Simulation summary

diamond cubic Si (Fd-3m), interstitial C next to interstitial H, charge 0, spin 1/2, about C1 symmetry, nucleus: Si with 4 Si at 2.37 to 2.44 Å, 3.34 Å from the atom with the most spin; r2SCAN on HSE06 geometries; spin-up minus spin-down electron count in the atom's Voronoi cell: 0.036 electrons